First-principles data

| Formula | Symmetry | Case | Functional | Remark | Result | experiment |
|---|---|---|---|---|---|---|
| scheelite-type scandium orthovanadate | - | - | r2SCAN | - | density 4.25 g/cm³; energy above competing phases 24 meV/atom; cohesive energy 6.46 eV/atom | ScVO4 (I41/amd): density = 3600 kg/m³ |
| HfSb | Cmcm | - | r²SCAN, from the Fermi surface | - | mean plasma frequency 2.31 eV | - |
| L11 silver antimony ditelluride | - | - | HSE06+D3 | - | theoretical band gap 0.00 eV | AgSbTe2 (Fm-3m): band gap = 0.01 eV (very narrow gap, indirect) |
| PtNbNBr4 | C2 | - | r²SCAN+rVV10 | - | density 5.69 g/cm³; cohesive energy 3.89 eV/atom | - |
| RhVSe4 | P-42m | - | PBEsol | - | formation energy -0.26 eV per atom | - |
| CaB2C2 | I4/mcm | - | PBEsol | - | mean linear thermal expansion at 300 K in the full quasi-harmonic approximation by PBEsol 8.1 10⁻⁶/K; share of the other modes' expansion at 300 K that stiffening modes cancel, by PBEsol 2 % | - |
| Hg2BrF | I4mm | - | r²SCAN+rVV10 | - | volume 25.4 Å³ per atom | - |
| LaCoC | P42/mmc | - | r²SCAN+rVV10 | - | spin polarisation of the current, negative for the minority spin 0.0 %; root-mean-square Fermi velocity 1.73 10⁵ m/s; lowest plasma frequency of any direction 1.19 eV; resistivity times mean free path 44.2 10⁻¹⁶ Ω m²; resistivity times mean free path, along the best axis 24.7 10⁻¹⁶ Ω m²; resistivity times mean free path, along the worst axis 73.0 10⁻¹⁶ Ω m² | - |
| P2S | Imm2 | - | r2SCAN | - | net magnetic moment 0.00 μB per atom | - |
| Pd2CdGa | P4/mmm | - | PBEsol with the coupling to phonons | - | Sommerfeld coefficient γ 4.89 mJ/(mol K²) | - |
| Ba6WO6(O2)3 | R-3 | - | r2SCAN | - | density 5.78 g/cm³; energy above competing phases 141 meV/atom; cohesive energy 5.25 eV/atom | - |
| Ba2LuSbO6 | Fm-3m | temperature: 300, grain: 20 | r2SCAN | - | lattice thermal conductivity in its best direction at 300 K by the Boltzmann equation in r2SCAN 5.70 W/(m K); mean lattice thermal conductivity with one isotope of each element at 300 K by the Boltzmann equation in r2SCAN 5.71 W/(m K); share of the heat-carrying phonons' scattering that is by four-phonon collisions at 300 K by the Boltzmann equation in r2SCAN 18 %; free path beyond which half of the heat is carried at 300 K by the Boltzmann equation in r2SCAN 12.5 nm | - |
| GeSF2 | I-4m2 | - | r²SCAN+D4 | - | formation energy -1.68 eV per atom | - |
| SrZn2Ge2O7 | Cmcm | - | r²SCAN, at 300 K with vibrations | - | volume at 300 K with vibrations by r2SCAN 14.47 Å³ per atom | - |
| AZTS | I-42m | - | r²SCAN+rVV10 | - | mean electron effective mass 0.16 electron masses | - |
| ordered In0.5Ga0.5S | P63mc | - | r²SCAN+rVV10 | - | density 4.32 g/cm³; energy above competing phases 43 meV/atom; cohesive energy 3.66 eV/atom | - |
| RbAuP | C2/m | - | r2SCAN | - | electronic permittivity 7.96 | - |
| LiMoO3 | R3c | wavelength: 633, thickness: 10 | PBEsol | - | contrast of the reflectance between polarisations at 633 nm 45 points; redness a* less yellowness b* 50 | - |
| RuGaAl | P4/mmm | - | r²SCAN+rVV10 | - | energy above competing phases 44 meV/atom | - |
| CaZn2 | Imma | - | r2SCAN | - | phonon-limited resistivity at 300 K along the best direction 18.04 μΩ cm | - |
| BaMgCdAs2 | P3m1 | temperature: 300, bands: hse06, carriers: electrons, doping: 19 | AMSET (r²SCAN's bands fitted to HSE06's, with spin-orbit coupling) | - | mobility of electrons at 300 K by AMSET 482 cm²/(V s); mobility of electrons at 300 K by AMSET along the second-best axis 536 cm²/(V s); share of polar phonons in the pure crystal's scattering of electrons at 300 K 99 %; rate at which polar phonons scatter electrons in the pure crystal at 300 K 30.2 per ps; mobility with 10¹⁹ electrons per cm³ at 300 K by AMSET 561 cm²/(V s); conductivity with 10¹⁹ electrons per cm³ at 300 K by AMSET 899 S/cm | - |
| M'-type dysprosium orthotantalate | - | - | r2SCAN | 4f moments left out | net magnetic moment 0.00 μB per atom | - |
| Li3Sb | Fm-3m | - | r2SCAN | - | mean electron effective mass 0.36 electron masses | - |
| NbO2(ClO2) | Pnc2 | - | r²SCAN+rVV10 | - | density 3.63 g/cm³; cohesive energy 4.78 eV/atom | - |
| Zn2InO2(BO3) | Pbam | - | r2SCAN | - | volume 10.6 Å³ per atom | - |
| Ca2CdIn | Fm-3m | - | PBEsol | - | density 4.72 g/cm³; states at Fermi level 0.54 per eV per atom | - |
| Ti2Al6SiC | R-3m | - | r2SCAN | - | net magnetic moment 0.00 μB per atom | - |
| Mg2Pd6B | Fm-3m | - | PBEsol | - | mean linear thermal expansion at 300 K in the full quasi-harmonic approximation by PBEsol 11.1 10⁻⁶/K; share of the other modes' expansion at 300 K that stiffening modes cancel, by PBEsol 0.0 % | - |
| ZnBe2S3 | Imm2 | carriers: holes | full matrix elements in PBEsol, on HSE06's bands | - | hole mobility from full matrix elements 68 cm²/(V s) | - |
| TlLaCd3Se5 | P3m1 | - | r²SCAN+rVV10 | - | mean electron effective mass 0.25 electron masses | - |
| BaAuGe | P-6m2 | - | r2SCAN | - | density 7.97 g/cm³; energy above competing phases 37 meV/atom; cohesive energy 3.84 eV/atom; states at Fermi level 0.79 per eV per atom | - |
| half-Heusler FeTiTe | - | compare: mixture | RPBE | - | band gap in RPBE 1.00 eV | - |